[PBEsol on HSE06 geometries] ferroelectric orthorhombic HfO2, Lu dopant on a Hf site, charge 0, spin 1/2, about C1 symmetry, nucleus: O with 3 Hf at 2.05 to 2.15 Å, 2.72 Å from the atom with the most spin (remark: a lower, rearranged state exists; the defect's images may have set the spin's place; the electron may be partly the host's own): ¹⁷O isotropic hyperfine coupling constant = -3.75 MHz, anisotropic ¹⁷O hyperfine coupling constant b (A∥ = a + 2b) = -9.46 MHz, ¹⁷O quadrupolar coupling constant C_Q = 0.85 MHz, local spin population from Voronoi analysis = 0.059 electrons